Computed values

formula	symmetry	system	method	enthalpy of formation [eV per atom]	observed
LuCu5S4	P2/m	no spin	PBE	-0.59	-
Ti3P	I-4	-	r2SCAN	-0.91	-
LaLuSc2O6	P21/m	-	r2SCAN	-3.80	-
Ni3Be4B3	P63mc	-	PBE	-0.20	-
LiFeRh2	Fm-3m	-	PBE	-0.13	-
Li2MgAl	F-43m	-	PBE	-0.12	-
SnP2S6	P312	-	HSE06+D3	-0.35	-
NaBaN	P4/mmm	-	r2SCAN	-0.09	-
CsRbV2F6	Fm-3m	-	r²SCAN+U	-3.05	-
Sr2ZnTeO6	Fm-3m	-	r2SCAN	-2.22	-
GdGa3	P63/mmc	-	r2SCAN	-0.57	-
Ba3InN	C2/m	-	r²SCAN+rVV10	-0.63	-
Rb4Cr3Cl10	P-1	-	r²SCAN+U+rVV10	-1.79	-
inverse spinel copper ferrite	Imma	-	HSE06	-1.43	CuFe2O4 (phase not stated): formation enthalpy = -231.35 kcal/mol (298 K)
LiSmO2	Pnma	-	r2SCAN	-3.07	-
LiCa4SnGe2	I4/mcm	-	r2SCAN	-0.68	-
SrLaF5	P4/mmm	-	r²SCANh	-4.34	-
BeSiP2	Pna21	-	r2SCAN	-0.44	-
Na2H(OH)	P2/m	-	PBE	-0.84	-
Cu2HgS2	C2	spin polarisation off	r2SCAN	-0.20	-
PrCrGe3	P63/mmc	-	PBE	-0.38	-
famatinite-type Cu3SbSe4	-	-	r²SCAN+rVV10	-0.22	formation enthalpy = -178.6 kJ/mol (298 K, EMF)
La2MgSn2	P4/mbm	-	PBE	-0.70	-
SrInSi	P63/mmc	-	r2SCAN	-0.45	-